NiPdCo (P3m1) by BEEF-vdW (remark: doubtful: it includes the strain energy of another functional's geometry) -> E_form 0.09 eV per atom
Ag4Cu3 (I4mm) by HSE06 hybrid DFT (remark: doubtful: it includes the strain energy of another functional's geometry) -> E_form 0.06 eV per atom
MoWCr2N4 (P-6m2) by DFT (PBEsol) -> E_form -0.60 eV per atom
Cs4SnPb3Br12 (I4/m) by DFT-LDA (remark: doubtful: it includes the strain energy of another functional's geometry) -> E_form -1.64 eV per atom